## first transition state in the aqueous cleavage of the Ge-O bond of Ge(OH)3-OSiH3 (a cluster model of SiGe's oxide) by HF, 1 further explicit water, etchant at 1 mol/L, associative path; at this point: Ge-F forms and 2 H transfers
B3LYP-D4/C-PCM results
germanium–oxygen separation along the bond to the leaving group: 1.806 Å
modulus of the imaginary frequency ω_i: 170 cm^-1
Ge···F distance for the bond being formed: 2.224 Å
angle of the bond being formed to the leaving-group bond: 179 deg

## the second intermediate in the aqueous cleavage of the Ge-O bond of Ge(OH)-OGeOH (a cluster model of GeO) by HF with H3O⁺, 3 further explicit waters, etchant at 1 mol/L, its parts already together, associative path; at this point: adduct
B3LYP-D4/C-PCM results
germanium–oxygen separation along the bond to the leaving group: 1.890 Å
Ge–F distance to the incoming group: 1.901 Å
angle of the new bond relative to the bond to the leaving group: 94 deg